We ran r²SCAN on r²SCAN+rVV10 geometries on a free-standing (-111) film of 6 cation layers cut from monoclinic (P21/c) HfO2 (bare, doped with 2 N for O and 1 O vacancy per 44 Å² cell, dopants in the second cation layer) (remark: the same calculation in r2SCAN+rVV10 missed its lab check) and found that its dopant segregation energy ΔE_seg from the middle of the film (negative when favoured) is -0.151 eV per N. When RuCp adsorbed on Al-terminated RuAl(100) is calculated with optB88-vdW//rev-vdW-DF2 (remark: the same calculation in rev-vdW-DF2 missed its lab check), the formation energy E_f with respect to solid ruthenium and gaseous CH₄ and H₂ is 4.68 eV. We ran scalar-relativistic r²SCAN on the isolated neutral F–Mg diatomic system (lowest-energy electronic solution found, vs. two non-interacting atoms) (remark: not checked against measurements) and found that its interaction energy at a separation of 1.5 Å is -3.742 eV. When the gas-phase dissociative ionization e⁻ + IrOCl2 → IrCl2 + O⁺ + 2 e⁻ is calculated with B2GP-PLYP-D3(BJ)//ωB97X-D3(BJ) (remark: not checked against measurements), the thermodynamic threshold (T = 0 K) is 18.23 eV. When a recoiling O atom in SiO2 (α-quartz structure, bonded to 2 Si, 180-atom cell at 0 K, kicked along [0.45 0.55 -1 -0.62], 48° from pointing at a bonded neighbour, on a line that passes 0.6 Å from the O atom 4.5 Å ahead, one trajectory after a recoil of 22.6 eV) is calculated with r²SCAN molecular dynamics, the recoil atom kinetic energy after 2.73 fs is 20.17 eV, the recoil atom kinetic energy after 4.1 fs is 17.95 eV, the recoil atom kinetic energy after 5.53 fs is 16.39 eV, the recoil atom kinetic energy after 8.62 fs is 14.15 eV, the recoil atom kinetic energy after 12.84 fs is 10.10 eV and the recoil atom kinetic energy after 18.86 fs is 6.66 eV. We ran DFT-LDA on Pca2₁ ZrO₂ with 3.12% Ca on cation sites, compensated by vacancies on 1.56% of O sites (epitaxial constraint: polar phase (001), biaxial strain -3%, orientation of lowest energy for this phase, 1 SQS, Zr₃₁CaO₆₃) (remark: not checked against measurements) and found that its shortest lattice parameter of the pseudocubic cell is 4.869 Å, its intermediate axis length of the pseudocubic unit cell is 5.058 Å and its long-axis lattice parameter of the pseudocubic cell is 5.280 Å. When TaReSi [Ima2] (r2SCAN structure, axes c < a < b) is calculated with HSE06 hybrid DFT, the specific Sharvin conductance, (001) plane is 0.0921 ×10¹⁵ S/m², the specific Sharvin conductance, (100) plane is 0.129 ×10¹⁵ S/m², the specific Sharvin conductance, (010) plane is 0.147 ×10¹⁵ S/m², the specific Sharvin conductance, (110) plane is 0.132 ×10¹⁵ S/m², the specific Sharvin conductance, (101) plane is 0.131 ×10¹⁵ S/m² and the specific Sharvin conductance, (011) plane is 0.121 ×10¹⁵ S/m². We ran CCSD(T)//PBE0-D3(BJ) on the gas-phase reaction SnH3(OEt) → SnH3 + OEt (remark: not checked against measurements) and found that its DH_298 (bond dissociation enthalpy) is 329.0 kJ mol⁻¹. We ran PBE0-D3(BJ)//ωB97X-D3(BJ) on the gas-phase dissociative electron attachment e⁻ + Sr(C5Me5)2 → Sr(C5Me5) + C5Me5⁻ (remark: not checked against measurements) and found that its thermodynamic threshold (T = 0 K) is 2.06 eV. We ran HSE06-D3(BJ)//r²SCAN+rVV10 on the reaction aniline → NHPh* + H* (by N-H scission) on amorphous InGaZnO₄ with 6.9 OH/nm² (supercell area of 1.16 nm²) (remark: r2SCAN+rVV10 missed its lab check on barriers; one patch of a glass that a learned potential made; the slab has a lower form) and found that its activation energy from the adsorbed state is 0.54 eV and its ΔETS (vs. separated reactants) is -0.67 eV. We ran r²SCAN+rVV10 on the etch step (*Si)3Si• + SF6(g) → (*Si)3SiF + SF5(g) (the dangling bond taking F from SF6) on H-Si(111) surface with each top Si atom singly terminated (in-plane cell area of 1.15 nm²) (remark: this method missed its lab check on barriers; semilocal DFT tends to lower or remove radicals' barriers) and found that its activation barrier relative to the adsorbed reactants is 0.32 eV, its transition state energy ETS referenced to the free reactants is 0.14 eV, its backward barrier from the surface-bound products is 1.92 eV and its max(E_later − E_earlier) over all pairs of states on the reaction pathway, desorption included is 0.32 eV. When Al(C₂H₅)₂Cl adsorbed on the Al-terminated Al₃Ti(110) surface is calculated with detailed balance with unit sticking on r²SCAN+rVV10//rev-vdW-DF2 (remark: the same calculation in rev-vdW-DF2 missed its lab check on binding energies; some starts fell apart, so it may be short-lived), the log10 of the desorption rate constant in s⁻¹ at 200 °C is 4.1, the log10 of the desorption rate constant in s⁻¹ at 300 °C is 6.4 and the log10 of the desorption rate constant in s⁻¹ at 400 °C is 8.0. When a Ga atom (with a share of the trapped electrons; neighbours O at 1.84, 1.89 and 1.92 Å; nearest metal In at 2.57 Å; 2.71 Å from the defect) at interstitial H (charge -1; as a hydroxyl; nearest metals In at 2.6 Å, Ga at 2.7 Å, In at 2.7 Å, In at 3.1 Å and Zn at 3.2 Å) in amorphous mixed oxide of indium, gallium and zinc in the atomic proportions 10:1:1 is calculated with r2SCAN meta-GGA (remark: such values missed their lab check; a learned potential made the glass; metals trap two of the electrons, and in HSE06 such forms are almost never as stable as charge +1; includes a lasting rearrangement of the glass), the ⁷¹Ga QCC (C_Q) is -18.8 MHz and the η (EFG) is 0.65. When the gas-phase reaction HfCl3(NEtMe) → HfCl3 + NEtMe is calculated with a collision-limit estimate on r²SCAN-D4//PBE0-D3(BJ) (remark: not checked against measurements), the upper-bound log10 k(p→∞) at 200 °C, with k in s⁻¹ is -22.8, the upper-bound log10 k(p→∞) at 300 °C, with k in s⁻¹ is -15.5 and the upper-bound log10 k(p→∞) at 400 °C, with k in s⁻¹ is -10.4. We ran DFT (PBEsol) on LaIrAs [I4₁md, no. 109] (r²SCAN geometry) and found that its average carrier speed at the Fermi level is 3.81 ×10⁵ m/s. We ran r2SCAN meta-GGA on interstitial hydrogen in amorphous indium zinc oxide (In:Zn = 1:5) (q = -1, hydroxyl site: O coordinated by Zn (1.98 Å), Zn (2.01 Å), Zn (2.14 Å), next O 1.93 Å away from H) (remark: a learned potential made the glass; this method's wavenumbers just missed their lab check) and found that its harmonic O-H stretching frequency is 3623 cm-1, its length of the O–H bond is 0.968 Å and its q_Bader(H) is 0.56 e.